When the reaction Si-C + H2O → Si-OH + H-C of one molecule with one Si-C bond in Si₄₀O₄₀N₁₈C₁₀H₁₄ model of amorphous SiOCN with 11 at.% hydrogen (1.98 Å bond selected for a low-energy activated complex, first shell of 3 O and 1 C for the attacked Si, 2 H and 2 Si for the leaving C, Si–C–neighbor angles 101°, 102°, 140°) is calculated with PBE0-D3(BJ) on r2SCAN+rVV10 geometries (remark: barely checked against measurements; the glass is a bond-switching model; probably about 0.2 eV too low, to judge by coupled cluster on molecules), the TS energy (relative to the isolated molecule and bare glass) is 0.65 eV and the reaction barrier measured from the molecule's most stable state beside the bond is 0.48 eV. When the reaction acetone → acetone* (bound by its C and its O) on amorphous Al₂O₃ film surface with an areal OH density of 7.2/nm² (A = 1.11 nm² per cell) is calculated with HSE06-D3(BJ)//r2SCAN+rVV10 (remark: r2SCAN+rVV10 missed its lab check on barriers; a lower path may exist; one patch of a glass that a learned potential made; the slab has a lower form), the transition-state energy relative to the separated reactants is 0.05 eV. When the reaction Hf(NMe2)4 → Hf(NMe2)3* + NMe2* (Hf(NMe2)4 = tetrakis(dimethylamido)hafnium) at a full inhibitor layer of ethanol (bound by EtOH → C2H5O* + ½ H2; 5.7 per nm²) on clean (0001) surface of ruthenium (A = 1.57 nm² per cell) is calculated with r2SCAN+rVV10 (remark: not checked against measurements; from a constrained structure, not a true saddle; the inhibitors move aside, over an unknown barrier), the transition-state energy relative to the separated reactants is 1.97 eV, the activation barrier relative to the adsorbed state is 2.65 eV and the change in transition-state energy due to the inhibitor (inhibited − uninhibited, most favorable site on each) is 5.17 eV. We ran HSE06-D3(BJ)//r2SCAN+rVV10 on the reaction [C6H6N]* + MoO2Cl2 → Cl* + [C6H6N]MoO2Cl at a full inhibitor layer of aniline (bound by aniline + OH* → C6H6N* + H2O; 4.2 per nm²) on amorphous HfO₂ film surface with an areal OH density of 6.7/nm² (A = 1.19 nm² per cell) (remark: not checked against measurements; an unconfirmed saddle; one patch of a glass that a learned potential made) and found that its transition-state energy relative to the separated reactants is 0.25 eV and its activation barrier relative to the adsorbed state is 0.83 eV.